First-principles data

* CaHgOCl2 [C2/m]: DFT (r2SCAN) r2SCAN-calculated ε_inf 3.51
* BeUO4 [I41/amd]: DFT (r2SCAN) r2SCAN-calculated ε_inf 7.24
* Cs2LiVO4 [Cmc21]: DFT (r2SCAN) r2SCAN-calculated ε_inf 2.95
* Sr2BiTaO6 [C2/m]: DFT (r2SCAN) r2SCAN-calculated ε_inf 5.00
* NiSbAs [Cc]: DFT (r2SCAN) r2SCAN-calculated ε_inf 26.80
* Ca4C3H4 [C2/m]: DFT (r2SCAN) r2SCAN-calculated ε_inf 5.14
* Hg3OI [P-1]: DFT (r2SCAN) r2SCAN-calculated ε_inf 6.51
* RbNbS3 [Cmc21]: DFT (r2SCAN) r2SCAN-calculated ε_inf 5.89
* SnBrF [Pnma]: DFT (r2SCAN) r2SCAN-calculated ε_inf 4.36
* lead bismuth oxyiodide [Cmcm]: DFT (r2SCAN) r2SCAN-calculated ε_inf 6.16
* Ag2ZrBr6 [C2/m]: DFT (r2SCAN) r2SCAN-calculated ε_inf 4.25
* Cs2LaYS4 [R-3m]: DFT (r2SCAN) r2SCAN-calculated ε_inf 4.49
* AgCdTaS4 [I222]: DFT (r2SCAN) r2SCAN-calculated ε_inf 5.32
* KIO3 [Pna21]: DFT (r2SCAN) r2SCAN-calculated ε_inf 3.25
* K4CdP2 [R-3m]: DFT (r2SCAN) r2SCAN-calculated ε_inf 4.46
* Tl4BeO2F2 [C2]: DFT (r2SCAN) r2SCAN-calculated ε_inf 6.31
* LiRhO2 [Fd-3m]: DFT (r2SCAN) r2SCAN-calculated ε_inf 6.16
* Si2B3O4N3 [P1]: DFT (r2SCAN) r2SCAN-calculated ε_inf 2.83
* Cs2SnI2Cl2 [Fmm2]: DFT (r2SCAN) r2SCAN-calculated ε_inf 3.97
* MgGa2SiN4 [Pmn21]: DFT (r2SCAN) r2SCAN-calculated ε_inf 4.70
* KTl2BiCl6 [R-3]: DFT (r2SCAN) r2SCAN-calculated ε_inf 3.31
* CsAuO [Cmcm]: DFT (r2SCAN) r2SCAN-calculated ε_inf 3.77
* barium hydride iodide [P4/nmm]: DFT (r2SCAN) r2SCAN-calculated ε_inf 4.23
* Ag2SiP2 [I-42d]: DFT (r2SCAN) r2SCAN-calculated ε_inf 12.54